{"formula": "CdOI2", "sg": "P-1", "xc": "r2SCAN+rVV10", "formation energy [eV per atom]": -0.65}